Computed values

α-quartz SiO2(0001) with 9.7 geminal silanols per nm², ordered monolayer of the silanetriol C8H20O3Si (O-H* + R-Si(OH)3 → O-Si(OH)2R* + H2O, R = octyl) / optB88-vdW on rev-vdW-DF2 geometries (remark: this kind of calculation missed its lab check; the silanes aren't cross-linked) / most favorable packing density by energy per molecule (3.25 or 4.87) 4.87 molecules/nm²
F on S's site in free-standing monolayer 1T-SnS2 / r2SCAN+rVV10 (remark: a carrier spreads over the cell; such values missed their lab check) / transition level ε(0/−1) measured from the VBM 2.21 eV / transition level ε(0/−1) measured down from the CBM -0.26 eV / vacuum-referenced (0/-1) charge transition level -4.90 eV
entrance complex for the In(CH2)(CH3)2 + H2 abstraction channel of the gas-phase H + In(CH3)3 reaction, doublet / ωB97M-V//ωB97X-D3(BJ) (remark: not checked against measurements) / ΔH(298 K) relative to separated reactants -50.7 kJ mol⁻¹
Rh in Fm-3m, no. 225, freestanding 0.66-nm-thick (111)-oriented thin film, 3 atomic layers, 300 K, current along [1-21] / r2SCAN meta-GGA (remark: not checked against measurements) / ballistic Landauer conductance per width 17.2 G₀/nm / specific ballistic conductance G_b/A 2.02 ×10¹⁵ S/m² / ratio of ballistic conductance per cross-sectional area to that of the bulk 0.875 / conductivity ratio σ/σ_bulk assuming equal, constant relaxation times 0.685
isolated neutral Sr–Mo atom pair, lowest electronic state found / scalar-relativistic r2SCAN / highest occupied molecular orbital energy at a separation of 0.8 Å -5.56 eV / highest occupied molecular orbital energy at a separation of 0.9 Å -5.79 eV / highest occupied molecular orbital energy at a separation of 1 Å -4.85 eV / highest occupied molecular orbital energy at a separation of 1.1 Å -5.37 eV / highest occupied molecular orbital energy at a separation of 1.2 Å -4.42 eV / highest occupied molecular orbital energy at a separation of 1.3 Å -3.92 eV
the gas-phase dissociative electron attachment e⁻ + WCl5(SH) → WCl4(SH) + Cl⁻ / B2GP-PLYP-D3(BJ)//ωB97X-D3(BJ) (remark: not checked against measurements) / thermodynamic threshold energy at 0 K -1.49 eV
Y-doped monoclinic Hf0.5Zr0.5O2 (P21/c) with Y on 18.8% of cation sites and charge-compensating vacancies on 4.69% of O sites, stress-free, one quasi-random Hf13Zr13Y6O61 cell / r2SCAN+rVV10 (remark: not checked against measurements) / tr(ε_∞)/3 4.50
a-InGaZnO4 (cooling rate 3 K/ps), O atom (bonded to 2 In, 1 Ga and 1 Zn; 3.47 Å from the defect) at interstitial H (charge +1; as a hydroxyl; nearest metals Zn at 2.5 Å, Zn at 2.6 Å, In at 2.7 Å, Zn at 2.9 Å and Zn at 3.0 Å) / r2SCAN meta-GGA (remark: such values missed their lab check; a learned potential made the glass) / ¹⁷O QCC (C_Q) -2.25 MHz / quadrupolar asymmetry 0.72
baddeleyite-type HfO2, silicon-tin pair (Si(Hf)–Sn(Hf)), charge -2, atom: Sn with 7 O at 2.12 to 2.56 Å, part of the defect / PBEsol ΔSCF on r2SCAN geometries (remark: such values missed their lab check, which had only other elements) / Sn 3d XPS chemical shift vs. Sn on the Hf site (q = 0) -1.65 eV
zinc-blende InP in F-43m, vacancy on In's site, charge -3, no free-carrier scattering / HSE06 (partly with r2SCAN force constants) + T-matrix and Boltzmann transport (remark: the same calculation in r2SCAN missed its lab check on dopants that give free carriers; the defect's scattering is probably a little low; the change in the bonds probably reaches beyond the atoms calculated; from a small supercell, whose images affect the defect strongly; a lower structure may have been missed; this charge state may not be the stable one) / lattice contribution to the thermal conductivity at 300 K with 1 × 10¹⁷ defects per cm³ 70.8 W/m·K / κ_ph (T = 300 K, n_def = 1 × 10¹⁸ cm⁻³) 64.2 W/m·K / κ_lat(300 K) at a defect concentration of 1×10¹⁹ cm⁻³ 40.4 W/m·K / lattice thermal conductivity κ_L (300 K, 1e20 defects/cm³) 16.6 W/m·K
unsupported (001) nanosheet comprising 6 cationic layers of orthorhombic Pca21-Hf0.5Zr0.5O2, polar axis c, Hf and Zr in alternate planes, with 3 H2O taken up on each face per 26 Å² cell, faces named by its polarization as cut / r2SCAN+rVV10 (remark: not checked against measurements; the film left that phase as it relaxed, and what it became depends on the search; some molecules are loosely bound and turn easily; sensitive to the arrangement of H) / vacuum level offset ΔE_vac (positive polar face minus negative polar face) 0.30 eV
Pd2Si in P-62m, randomly placed Pd vacancies, 3.2 per 100 lattice sites, or 5% of the Pd sites, atoms at rest, averaged over directions / PBEsol + Kubo-Greenwood (remark: not checked against measurements; the extrapolation to zero broadening is over 20% unsure; part may come from the host's own distortion) / ρ_0 27.6 μΩ·cm / ratio of residual resistivity ρ_0 to defect content 8.7 μΩ cm per % of sites
α-Al2O3 in R-3c, no. 167, zinc-vacancy pair (Zn(Al)–V(O)), charge +1, atom: Zn with 5 O at 1.91 to 2.10 Å, part of the defect / r2SCAN ΔSCF (remark: such values missed their lab check, which had only other elements) / Zn 2p XPS chemical shift vs. Zn on the Al site (q = -1) 1.53 eV / initial-state Zn 2p binding-energy shift with respect to the Zn_Al defect with charge -1 1.87 eV / Zn 2p XPS shift due to final-state effects (referenced to zinc substituting for aluminum in the -1 charge state) -0.34 eV
Au in Fm-3m, no. 225 / PBEsol on rescaled r2SCAN geometries (remark: not checked against measurements) / ballistic conductance per cross-sectional area of the bulk crystal for [001] transport at 300 K 0.883 ×10¹⁵ S/m²
cubic BN, boron self-interstitial, charge 0, spin 1/2, about C2v symmetry, nucleus: B with 1 N at 1.28 Å and 2 B at 1.55 Å, part of the defect, 1.28 Å from the atom with the most spin / HSE06 hybrid DFT (remark: in a test radical the isotropic part was over 25% off the all-electron value) / isotropic hyperfine parameter a for ¹¹B -47.3 MHz / ¹¹B anisotropic hyperfine constant b (A∥ = a + 2b) 17.2 MHz
BCl3 at the θ-TaN(0001) surface, fully NH-terminated on the next N sites, coverage 1.12 per nm², intact / rev-vdW-DF2 (remark: an idealized termination; a bond of the surface opens) / shortest interfacial B-N bond, adsorbate B to substrate N 1.50 Å
Cu in Fm-3m, no. 225, Ag_Cu + O_i defect complex, 108-site supercell, 4.03 Å apart, sharing 1 host neighbour, O beside 6 Cu / r2SCAN meta-GGA (remark: not checked against measurements) / binding energy (positive for attraction) 0.006 eV
interstitial N2 in amorphous InGaZnO_x (In:Ga:Zn = 1:2:1), at a site beside a void where it rests at charge 0 as an N2 molecule, with N bonded to In at 2.53 Å, and N bonded to In at 2.50 Å, Fermi level at the conduction band minimum, against N2 gas / HSE06 (relaxed in HSE06) (remark: a learned potential made the glass; not checked against measurements; without dispersion; one site in one model) / energy of formation for charge state 0 0.96 eV
the reaction SiI3OCH(CH3)2* → SiI2OCH(CH3)2* + I* on Si-terminated C49-TiSi2(021) (axes a < c < b) / harmonic transition-state theory on rev-vdW-DF2 (remark: this method missed its lab check on barriers) / log10(k_1/s⁻¹), forward step, T = 200 °C 12.4 / log10(k_1/s⁻¹), forward step, T = 300 °C 12.4 / log10(k_1/s⁻¹), forward step, T = 400 °C 12.4 / log10 of the backward rate constant in site⁻¹ s⁻¹ at 300 °C and unit coverages 0.1 / log10 of the reaction probability per incident gas molecule at 300 °C 0.0
fragmentation of adsorbed Ta(CH3O)5 into Ta(CH3O)4 and CH3O adspecies on Si-terminated TaSi2(10-12) / r2SCAN+rVV10//rev-vdW-DF2 (remark: the same calculation in rev-vdW-DF2 missed its lab check; the top lies below the separated reactants or products) / reaction barrier measured from the adsorbed reactant -0.01 eV / transition-state energy relative to the gas-phase reactant -2.06 eV
c-Si, osmium interstitial defect, charge 0, spin 1, about Td symmetry, nucleus: Si with 4 Si at 2.35 to 2.36 Å, 5.95 Å from the atom with the most spin, mean of 12 alike / PBEsol on HSE06 geometries / Voronoi atomic spin population ρ 0.010 electrons
antipolar orthorhombic (Pbca) ZrO2 with Sc on 3.12% of the cation sites and F on 1.56% of the anion sites, stress-free, one quasi-random Zr31ScO63F cell / r2SCAN+rVV10 / effective coordination number of F 2.9 / average bond length of F 2.221 Å
cubic BAs in F-43m, no. 216, interstitial nitrogen (N(i)) diffusion, path: the lowest for long-range travel, charge -1 / HSE06 hybrid DFT (remark: not checked against measurements) / E_mig 1.57 eV
near-interfacial V_O in an amorphous HfO2/InGaZnO4 bilayer, both layers amorphous, 1.5 Å into the amorphous HfO2 from interface 2, total charge 0, reaction: the O vacancy + H2 → 2 H on its cations / r2SCAN + transition-state theory with a kT/h prefactor (remark: one path at one site in one model; the reactants have a lower arrangement; not checked against measurements) / common logarithm of the forward rate coefficient in s⁻¹, with zero-point correction, at 125 °C 8.4 / common logarithm of the forward rate coefficient in s⁻¹, with zero-point correction, at 400 °C 10.5
first transition state in the aqueous cleavage of the Si-As bond of Si(OH)3-AsH2 (a cluster model of arsenic-doped silicon) by HF2⁻, 3 further explicit waters, etchant at 1 mol/L, associative path; at this point: Si-F forms / ωB97M-V/SMD//B3LYP-D4 / Wiberg bond order (WBO) of the silicon–arsenic bond to the leaving group 0.91 / IAO charge on the central Si atom 1.60 e / IAO partial charge of the leaving arsenic atom -0.12 e / Wiberg index of the developing Si···F bond 0.14
clean (110)-oriented NiAl surface, surface Al atom (bonded to 6 Ni and 4 Al, and to S of the adsorbate; level with the adsorbate-free surface's top heavy atom; one of 2 alike) beside adsorbed atomic S, coverage 1.08 per nm² / RPBE ΔSCF on r2SCAN+rVV10 geometries (remark: its lab check passed, but had no case like this) / Al 2p3/2 binding energy shift relative to the substrate peak 0.33 eV
non-crystalline In–Ga–Zn oxide with [In]:[Ga]:[Zn] = 4:1:1, Zn atom (bonded to 5 O; to 6 O without the defect; 2.43 Å from the defect) at an O vacancy (charge +2; the missing O was bonded to 2 In and 2 Zn; nearest metals In at 2.0 Å, Zn at 2.4 Å, In at 2.7 Å, Zn at 2.8 Å and In at 3.4 Å) / HSE06 on r2SCAN geometries (remark: such values missed their lab check; a learned potential made the glass; includes a lasting rearrangement of the glass) / C_Q(⁶⁷Zn) 20.8 MHz
non-crystalline In–Ga–Zn oxide with [In]:[Ga]:[Zn] = 1:3:6, Zn atom (neighbours O at 1.92, 2.03 and 2.06 Å; H at 1.70 Å; nearest metal Zn at 3.16 Å; 1.7 Å from the defect) at an O vacancy holding one H (charge 0; as H on metal; the missing O was bonded to 4 Zn; nearest metals Zn at 2.0 Å, Zn at 2.0 Å, Zn at 2.0 Å, Zn at 2.2 Å and Zn at 3.2 Å) / LAK on r2SCAN geometries (remark: not checked against measurements; a learned potential made the glass; it may ionize in a larger cell; the isotropic part lacks core polarization; this form is never the stable one in HSE06) / A_iso(⁶⁷Zn) 28.7 MHz / principal ⁶⁷Zn HFCC (smallest in magnitude) 26.5 MHz / principal ⁶⁷Zn hyperfine coupling constant of intermediate magnitude 26.7 MHz / ⁶⁷Zn hyperfine principal value (largest in magnitude) 32.8 MHz
tetragonal-phase (P4mm) PbTiO3(001) with SrO-terminated SrRuO3(001) top and bottom contacts shorted together, 13 cation planes thick, ending in TiO2, cubic perovskite SrRuO3 strained to fit the film, abrupt single-domain model, polarity named as it started / LDA on r2SCAN+rVV10 geometries (remark: the same calculation in HSE06 missed its lab check; the film lost most of its polarization as it relaxed; sensitive to spin; a band edge may be pinned at the Fermi level) / E_C − E_F at the interface that the polarisation points away from 0.71 eV / electron injection barrier at the electrode to which the polarization points 0.23 eV / hole barrier Φ_h at the interface with negative bound polarization charge 0.75 eV / hole barrier height for polarization directed toward the interface 1.23 eV
clean α-MoO3(010) surface, ligand transfer O* + BBr3 → O-BBr2* + Br*, which hands Br to a top Mo atom (originally bonded to 6 O), 1.29 nm² cell / r2SCAN+rVV10 (remark: the saddle covers only a later part of the step; the slab may be too thin) / ZPE correction to E_TS (referenced to separated reactants) 0.01 eV
electron-attachment-induced cleavage of vapor-phase SbO2F into neutral SbO2 and the atomic fluorine anion / ωB97M-V//ωB97X-D3(BJ) (remark: not checked against measurements; unsure, as CCSD(T) disagrees) / thermodynamic threshold energy at 0 K 0.22 eV
the gas-phase reaction PMeCl2 → PCl2 + Me / CCSD(T)//PBE0-D3(BJ) / bond strength as the dissociation enthalpy at T = 298 K 291.7 kJ mol⁻¹